Simulation summary

## ZrTiC (Pmmn)
DFT-r2SCAN results
intraband plasma frequency: 2.94 eV
r.m.s. Fermi speed: 3.61 ×10⁵ m/s
interconnect figure of merit ρλ: 21.7 ×10⁻¹⁶ Ω m²
lowest plasma frequency ωp: 1.78 eV
maximum plasma energy ħω_p: 3.65 eV
ρ × λ (best axis): 15.1 ×10⁻¹⁶ Ω m²

## Sc3PN (Cmcm)
DFT-r2SCAN results
intraband plasma frequency: 2.37 eV
r.m.s. Fermi speed: 2.66 ×10⁵ m/s
interconnect figure of merit ρλ: 23.7 ×10⁻¹⁶ Ω m²
lowest plasma frequency ωp: 1.51 eV
maximum plasma energy ħω_p: 3.11 eV
ρ × λ (best axis): 13.5 ×10⁻¹⁶ Ω m²

## YSr (P4/nmm)
DFT-r2SCAN results
intraband plasma frequency: 1.65 eV
r.m.s. Fermi speed: 2.27 ×10⁵ m/s
interconnect figure of merit ρλ: 44.4 ×10⁻¹⁶ Ω m²
lowest plasma frequency ωp: 1.19 eV
maximum plasma energy ħω_p: 1.84 eV
ρ × λ (best axis): 37.5 ×10⁻¹⁶ Ω m²

## Ba3Cu (Cmcm)
r2SCAN+rVV10 results
intraband plasma frequency: 1.29 eV
r.m.s. Fermi speed: 2.38 ×10⁵ m/s
interconnect figure of merit ρλ: 75.3 ×10⁻¹⁶ Ω m²
lowest plasma frequency ωp: 1.09 eV
maximum plasma energy ħω_p: 1.51 eV
ρ × λ (best axis): 62.6 ×10⁻¹⁶ Ω m²

## SnLa (Cmcm)
DFT-r2SCAN results
intraband plasma frequency: 2.51 eV
interconnect figure of merit ρλ: 30.6 ×10⁻¹⁶ Ω m²
lowest plasma frequency ωp: 1.99 eV
maximum plasma energy ħω_p: 3.18 eV
ρ × λ (best axis): 20.3 ×10⁻¹⁶ Ω m²

## CuAlOTe (P4/nmm)
DFT-r2SCAN results
intraband plasma frequency: 4.74 eV
r.m.s. Fermi speed: 7.79 ×10⁵ m/s
interconnect figure of merit ρλ: 17.6 ×10⁻¹⁶ Ω m²
lowest plasma frequency ωp: 0.54 eV
maximum plasma energy ħω_p: 5.80 eV
ρ × λ (best axis): 11.8 ×10⁻¹⁶ Ω m²

## Rh2Ni3Cr (C2/m)
DFT-r2SCAN results
intraband plasma frequency: 2.40 eV
r.m.s. Fermi speed: 1.47 ×10⁵ m/s
interconnect figure of merit ρλ: 14.5 ×10⁻¹⁶ Ω m²
lowest plasma frequency ωp: 1.95 eV
maximum plasma energy ħω_p: 2.77 eV
ρ × λ (best axis): 11.2 ×10⁻¹⁶ Ω m²

## IrFeNbMg (F-43m)
DFT-r2SCAN results
intraband plasma frequency: 2.36 eV
r.m.s. Fermi speed: 2.67 ×10⁵ m/s
interconnect figure of merit ρλ: 27.0 ×10⁻¹⁶ Ω m²

## Ba8AuIn2 (C2/m)
DFT-r2SCAN results
intraband plasma frequency: 1.29 eV
r.m.s. Fermi speed: 2.12 ×10⁵ m/s
interconnect figure of merit ρλ: 65.9 ×10⁻¹⁶ Ω m²
lowest plasma frequency ωp: 0.89 eV
maximum plasma energy ħω_p: 1.73 eV
ρ × λ (best axis): 39.9 ×10⁻¹⁶ Ω m²

## Ga2Zn3Ba4 (C2/m)
DFT-r2SCAN results
intraband plasma frequency: 2.29 eV
r.m.s. Fermi speed: 3.35 ×10⁵ m/s
interconnect figure of merit ρλ: 34.5 ×10⁻¹⁶ Ω m²
lowest plasma frequency ωp: 1.26 eV
maximum plasma energy ħω_p: 3.34 eV
ρ × λ (best axis): 18.3 ×10⁻¹⁶ Ω m²

## BaN (P-1)
r2SCAN+rVV10 results
intraband plasma frequency: 2.55 eV
r.m.s. Fermi speed: 3.71 ×10⁵ m/s
interconnect figure of merit ρλ: 29.5 ×10⁻¹⁶ Ω m²
lowest plasma frequency ωp: 0.84 eV
maximum plasma energy ħω_p: 3.91 eV
ρ × λ (best axis): 13.0 ×10⁻¹⁶ Ω m²

## Bi2AgBa6I3 (C2/m)
r2SCAN+rVV10 results
intraband plasma frequency: 1.07 eV
r.m.s. Fermi speed: 2.35 ×10⁵ m/s
interconnect figure of merit ρλ: 106 ×10⁻¹⁶ Ω m²
lowest plasma frequency ωp: 0.72 eV
maximum plasma energy ħω_p: 1.48 eV
ρ × λ (best axis): 57.2 ×10⁻¹⁶ Ω m²

## RhY3N (Cmcm)
DFT-r2SCAN results
intraband plasma frequency: 1.47 eV
r.m.s. Fermi speed: 2.13 ×10⁵ m/s
interconnect figure of merit ρλ: 55.0 ×10⁻¹⁶ Ω m²
lowest plasma frequency ωp: 0.55 eV
maximum plasma energy ħω_p: 2.29 eV
ρ × λ (best axis): 25.6 ×10⁻¹⁶ Ω m²

## Ba2MgCu2 (R-3m)
r2SCAN+rVV10 results
intraband plasma frequency: 2.85 eV
r.m.s. Fermi speed: 3.58 ×10⁵ m/s
interconnect figure of merit ρλ: 25.2 ×10⁻¹⁶ Ω m²
lowest plasma frequency ωp: 2.37 eV
maximum plasma energy ħω_p: 3.06 eV
ρ × λ (best axis): 22.8 ×10⁻¹⁶ Ω m²

## Y4Ga3Sn (Imm2)
DFT-r2SCAN results
intraband plasma frequency: 2.23 eV
interconnect figure of merit ρλ: 34.5 ×10⁻¹⁶ Ω m²
lowest plasma frequency ωp: 1.42 eV
ρ × λ (best axis): 21.3 ×10⁻¹⁶ Ω m²

## BaSrZn2 (Pmc21)
DFT-r2SCAN results
intraband plasma frequency: 1.71 eV
r.m.s. Fermi speed: 3.00 ×10⁵ m/s
interconnect figure of merit ρλ: 58.1 ×10⁻¹⁶ Ω m²
lowest plasma frequency ωp: 0.88 eV
maximum plasma energy ħω_p: 2.57 eV
ρ × λ (best axis): 29.6 ×10⁻¹⁶ Ω m²